Simulation summary

Within r2SCAN+rVV10, monoclinic CsRhPuS3 (P21/m) is found to have a nearest neighbours (Rh–S) of 2.31 Å, a nearest neighbours (Pu–S) of 2.70 Å and a nearest neighbours (Cs–S) of 3.50 Å.

orthorhombic RbCo2O4 (Pmmn) was studied in r2SCAN+U, where its nearest neighbours (Co–O) equals 1.87 Å and its nearest neighbours (Rb–O) equals 2.73 Å.

Within r2SCAN, TiPdIn2 (P4/mmm) is found to have a nearest neighbours (Pd–In) of 2.82 Å and a nearest neighbours (Ti–In) of 2.98 Å.

orthorhombic Ca2VO3 (Immm) was studied in r2SCAN+U, where its nearest neighbours (V–O) equals 2.22 Å and its nearest neighbours (Ca–O) equals 2.30 Å.

orthorhombic Ca2Ir2Pt (Immm) was studied in r2SCAN, where its nearest neighbours (Ir–Ir) equals 2.42 Å, its nearest neighbours (Ir–Pt) equals 2.66 Å and its nearest neighbours (Ca–Ir) equals 3.01 Å.

Within r2SCAN, orthorhombic Nb3W3Mo2 (Immm) is found to have a nearest neighbours (Nb–Mo) of 2.76 Å, a nearest neighbours (W–Mo) of 2.76 Å, a nearest neighbours (W–W) of 2.78 Å and a nearest neighbours (Nb–Nb) of 2.79 Å.

Within r2SCAN+rVV10, tetragonal C16H16BLiO20 (I-4) is found to have a nearest neighbours (H–C) of 1.09 Å, a nearest neighbours (C–O) of 1.20 Å, a nearest neighbours (B–O) of 1.47 Å and a nearest neighbours (Li–O) of 1.92 Å.

BaAgIn6 (P4/mmm) was studied in r2SCAN, where its nearest neighbours (In–In) equals 2.80 Å, its nearest neighbours (Ag–In) equals 2.91 Å and its nearest neighbours (Ba–In) equals 3.80 Å.

Within r2SCAN, orthorhombic CaAg5Ga2 (Immm) is found to have a nearest neighbours (Ag–Ga) of 2.57 Å and a nearest neighbours (Ca–Ga) of 3.14 Å.

Within r2SCAN+rVV10, triclinic C15H12N4O2 (P-1) is found to have a nearest neighbours (H–O) of 0.97 Å, a nearest neighbours (H–N) of 1.02 Å, a nearest neighbours (C–H) of 1.08 Å, a nearest neighbours (C–N) of 1.16 Å, a nearest neighbours (C–O) of 1.23 Å and a nearest neighbours (C–C) of 1.39 Å.

Within r2SCAN, tetragonal NaGaS2 (I-42d) is found to have a nearest neighbours (Ga–S) of 2.28 Å and a nearest neighbours (Na–S) of 2.78 Å.

Within r2SCAN+U, trigonal BaCaCoF6 (P-31c) is found to have a nearest neighbours (Co–F) of 2.05 Å, a nearest neighbours (Ca–F) of 2.24 Å and a nearest neighbours (Ba–F) of 2.61 Å.

Within r2SCAN+rVV10, orthorhombic La2PdAs (Cmcm) is found to have a nearest neighbours (Pd–Pd) of 2.87 Å and a nearest neighbours (La–As) of 2.97 Å.

Sc3AgGa3 (C2/m) was studied in r2SCAN, where its nearest neighbours (Ga–Ga) equals 2.45 Å, its nearest neighbours (Ag–Ga) equals 2.51 Å and its nearest neighbours (Sc–Ga) equals 2.85 Å.

Within r2SCAN, orthorhombic CuZn (Pnma) is found to have a nearest neighbours (Cu–Zn) of 2.56 Å.

La3N2I3 (Cmcm) was studied in r2SCAN+rVV10, where its nearest neighbours (La–N) equals 2.33 Å and its nearest neighbours (La–I) equals 3.19 Å.